Task: estimate the DFT-PBEsol result for Li2PtH6 (space group Fm-3m).
Answer: bulk modulus B 35 GPa